DFT results

| formula | case | method | remark | E_seg at the most stable segregation site, relative to a substitutional site in bulk IrAl (negative if bound) [eV] |
|---|---|---|---|---|
| W substituting for Ir at the Σ3 (111)[1-10] symmetric tilt grain boundary in CsCl-type IrAl | one solute atom per 0.62 nm² | PBEsol | not checked against measurements | 0.43 |